## NH4AsO2 (P21/c), holes
r²SCAN + spin-orbit coupling results
S (900 K, doping 1e+18 cm⁻³): 788 μV/K
S (900 K, doping 1e+19 cm⁻³): 589 μV/K
S (900 K, doping 1e+20 cm⁻³): 391 μV/K
S (900 K, doping 1e+21 cm⁻³): 192 μV/K

## Ba2Ca(PO4)2 (C2/m, no. 12), negative charge carriers (e⁻)
HSE06 + spin-orbit coupling results
S (900 K, doping 1e+18 cm⁻³): -588 μV/K
S (900 K, doping 1e+19 cm⁻³): -390 μV/K
S (900 K, doping 1e+20 cm⁻³): -202 μV/K
S (900 K, doping 1e+21 cm⁻³): -66 μV/K

## Rb2HgSnTe4 (I-42m, no. 121), hole-type charge carriers
HSE06 + spin-orbit coupling results
S (600 K, doping 1e+18 cm⁻³): 635 μV/K
S (600 K, doping 1e+19 cm⁻³): 438 μV/K
S (600 K, doping 1e+20 cm⁻³): 249 μV/K
S (600 K, doping 1e+21 cm⁻³): 86 μV/K

## CuNbO3 (C2/m, no. 12)
r2SCAN meta-GGA results
Fröhlich coupling constant α for electrons: 3.31
Eb (electron polaron): 241 meV
averaged LO-phonon energy ELO: 71 meV

## YBO2Te (Cmc21, no. 36)
r2SCAN meta-GGA results
remark: signs depend on the cell's orientation
ionic contribution to the Pockels coefficient r51: -0.48 pm/V
ionic contribution to the Pockels coefficient r13: -0.29 pm/V
ionic contribution to the Pockels coefficient r33: 0.16 pm/V
ionic contribution to the Pockels coefficient r42: -0.05 pm/V
ionic contribution to the Pockels coefficient r23: 0.21 pm/V

## cubic potassium cadmium fluoride (Pm-3m, no. 221), hole-type charge carriers
HSE06 + spin-orbit coupling results
S (600 K, doping 1e+18 cm⁻³): 750 μV/K
S (600 K, doping 1e+19 cm⁻³): 551 μV/K
S (600 K, doping 1e+20 cm⁻³): 353 μV/K
S (600 K, doping 1e+21 cm⁻³): 155 μV/K

## Zn3In2Se6 (R3, no. 146)
r2SCAN meta-GGA results
remark: signs depend on the cell's orientation
second-order NLO tensor element d33: 49.7 pm/V
second-order NLO tensor element d31: -14.0 pm/V
second-order NLO tensor element d11: 5.20 pm/V
second-order NLO tensor element d22: -0.31 pm/V

## manganese orthotellurate (R-3, no. 148)
r²SCAN+U and HSE06 results
high-frequency dielectric constant: 3.76
lattice contribution to the permittivity ε_latt: 7.83
refraction index: 1.94
linear birefringence: 0.011
electronic zero-frequency reflectivity R(0): 0.102
αel: 14.0 Å³ per formula unit